- Na9ScMo6O24 (space group R-3): r²SCAN Mo–O nearest-neighbor distance 1.74 Å, Sc–O nearest-neighbor distance 2.08 Å, Na–O nearest-neighbor distance 2.31 Å
- rhombohedral PbMn(SeO4)2 (space group R32): r2SCAN+U average Bader volume per Pb atom 21.3 Å3, average Bader volume per Mn atom 10.9 Å3, average Bader volume per Se atom 8.1 Å3, average Bader volume per O atom 14.3 Å3
- orthorhombic EuPdIn (space group Pnma): r²SCAN normalized volume derivative of the magnetic moment, (V/M)(dM/dV) 0.04, K 66.2 GPa
- monoclinic Sc2O(TeO3)2 (space group C2/c): r2SCAN shifted to the HSE06 gap long-wavelength index of refraction 1.99, electronic dielectric constant 3.95, n(589 nm) 2.04, birefringence Δn at long wavelengths 0.044, Δn at 589 nm 0.046, Abbe no. 28
- Y3Te2S (space group C2/m): r2SCAN+rVV10 ρ × λ (worst axis) 83.4 ×10⁻¹⁶ Ω m²
- orthorhombic HfFeSi (space group Pnma): r²SCAN volume per atom 15 Å³ per atom
- tetragonal La4RhZn3 (space group P4/mmm): r²SCAN ρ × λ (worst axis) 22.6 ×10⁻¹⁶ Ω m²
- tetragonal La2YAs3 (space group I4/mmm): HSE theoretical band gap Eg 0.0 eV
- monoclinic Mg2Pd3Au2 (space group C2/m): r²SCAN elastic constant C11 179 GPa, elastic constant C12 112 GPa, elastic constant C13 91.4 GPa, elastic constant C22 168 GPa, elastic constant C23 111 GPa, elastic constant C33 187 GPa
- orthorhombic Cu3NbTe2Se2 (space group Cmm2): r2SCAN+rVV10 electron density-of-states effective mass 1.4 mₑ, effective conduction band density of states (300 K) 4.2e+19 cm⁻³, splitting between the lowest and second-lowest conduction bands 0.45 eV, hole effective mass mh* 0.51 mₑ, density-of-states mass md* for holes 0.52 mₑ, VB effective density of states at 300 K 9.4e+18 cm⁻³
- Sc5PdPt2 (space group Pbam): r²SCAN position of the reflectivity dip 440 nm, reflectivity at the dip 35 %
- trigonal Hg3SiSe2F6 (space group P-3m1): r2SCAN+rVV10 heat of formation -2.0 eV atom⁻¹
- monoclinic TbUSe4 (space group C2/m): r2SCAN+rVV10 M_tot (excl. 4f) 0.00 μB per formula unit
- YAlSe3 (space group Cmc21): r2SCAN+rVV10 yttrium 4d occupation number per atom 1.7, aluminum 3p occupation number per atom 1.6, selenium 4p occupation number per atom 4.7, occupied Se 4p band center relative to the valence band maximum -1.81 eV
- cubic Zr6Ir7Ga16 (space group Fm-3m): r²SCAN DOS at the Fermi level (SOC included) 0.52 per eV per atom
- tetragonal Mn6FeCo (space group P4/mmm): r²SCAN local magnetic moment on Fe 1.60 μB, local magnetic moment on Co 1.51 μB
- MnNbS5 (space group P21/m): r2SCAN+rVV10 heat of formation -0.9 eV atom⁻¹
- tetragonal Ca2EuCu2O4Cl2 (space group I4/mmm): r2SCAN+U Fermi-level density of states 0.54 per eV per atom
- orthorhombic ZrO2 (zirconium dioxide) (space group Pnma): r²SCAN Zr–O nearest-neighbor distance 2.09 Å
- tetragonal CaMn2Si2C (space group P4/mmm): r²SCAN Ca 3d partial density of states at the Fermi level per eV per Ca atom 0.26, Mn 3d partial density of states at the Fermi level per eV per Mn atom 0.71, Si 3p partial density of states at the Fermi level per eV per Si atom 0.31, C 2p partial density of states at the Fermi level per eV per C atom 0.097
- monoclinic Li3Tb2DyS6 (space group C2/m): r²SCAN Dy–S nearest-neighbor distance 2.73 Å, Li–S nearest-neighbor distance 2.73 Å, Tb–S nearest-neighbor distance 2.74 Å
- trigonal BaCa(SO4)2 (space group P-3m1): r²SCAN compression modulus 58 GPa
- orthorhombic Sr2YCu3O7 (space group Pmmm): HSE highest Cu on-site moment magnitude within atom-centered spheres 0.68 μB
- tetragonal BaIr2Al2 (space group P4/nmm), 193Ir Mössbauer spectrum: r²SCAN ⟨δ⟩ relative to Ir metal 1.06 mm/s